{"compound": "BeZn3Se3S", "space_group": "R3m", "method": "GLLB-SC", "orientationally averaged effective hole mass (harmonic average) [m₀]": 0.381}
{"compound": "La6In2NO", "space_group": "Fm-3m", "system": "Sn replacing In (Sn(In)), sublattice concentration 1/8", "method": "DFT (r2SCAN)", "remark": "doubtful", "D(E) averaged from about 0.4 eV below to about 0.4 eV above EF [states/eV per atom]": 0.529}
{"compound": "MgZnSSe", "space_group": "P63mc", "system": "neutral S vacancy, 32-atom cell", "method": "optB88-vdW", "theoretical max. energy gap near EF [eV]": 1.901, "theoretical highest occupied to lowest unoccupied eigenvalue gap [eV]": 1.901}
{"compound": "Pd10CdNi", "space_group": "C2/m", "method": "DFT-PBEsol", "incompressibility [GPa]": 190}
{"compound": "MgRuO4", "space_group": "P21/c", "method": "SevenNet-l3i5 (machine-learned potential)", "incompressibility [GPa]": 154}
{"compound": "PdAsO4", "space_group": "I41md", "system": "Sn replacing As (Sn(As)), sublattice concentration 1/6", "method": "hybrid DFT (HSE06)", "ΔE_sub [eV]": -2.10}
{"compound": "Rb2AgCrCl6", "space_group": "R-3", "system": "S replacing Cl (S(Cl)), sublattice concentration 1/18", "method": "r²SCAN+rVV10", "remark": "doubtful", "total spin moment per cell [μB]": 8, "maximum site-projected spin moment [μB]": 2.857}
{"compound": "ScRhPtIn", "system": "thin (100)-oriented layer, ~11 Å thick, outermost In replaced by Ga", "method": "DFT (r2SCAN)", "D(E) averaged from about 0.2 eV below to about 0.2 eV above EF [states/eV per atom]": 0.425}
{"compound": "Sr2CuO2Br (11-20) surface", "space_group": "R-3m", "system": "8.0 Å thick", "method": "r²SCAN+SOC", "theoretical direct band gap [eV]": 1.931}
{"compound": "6H-barium titanium oxide", "system": "Na replacing Ba (Na(Ba)) (site 1 of 2), sublattice concentration 1/6", "method": "DFT-PBEsol", "total spin moment per cell [μB]": 0.996, "maximum site-projected spin moment [μB]": 0.195}
{"compound": "ScAlN2 (11-20) surface", "space_group": "P3m1", "system": "6.6 Å thick", "method": "PET-OMat-S (machine-learned potential)", "surface energy per unit area [J/m^2]": 1.44}
{"compound": "Zr3NbC2N2", "space_group": "R-3m", "system": "Mo replacing Nb (Mo(Nb)), sublattice concentration 1/4", "method": "DFT (r2SCAN)", "lattice constant a [angstrom]": 3.243, "c [angstrom]": 31.70, "mean dopant–neighbour distance over the 6 closest atoms [angstrom]": 2.260, "ΔV/V (per-atom volumes) [%]": -0.563}